Simulation summary

Calculations on a (211)-oriented BiNb<sub>6</sub>Sn surface (space group Pm-3) with DFT-PBEsol yield a WF of 3.94 eV.

With DFT (r2SCAN), we obtain for a (013)-oriented B<sub>2</sub>NiW surface (space group Pmma) (spin-paired calculation) a WF of 4.75 eV.

Calculations on the (0001) surface of Li4CdB4 (space group P-3m1) with DFT (r2SCAN) yield a WF of 2.47 eV.

With DFT-PBEsol, we obtain for the (110) surface of TaRu3C (space group Pm-3m) a WF of 4.45 eV.